a (001)-oriented Co2Ge2Ho surface (#139) (outermost layer Ge, subsurface 2 Co) was studied in DFT (r2SCAN), where its work function equals 4.68 eV.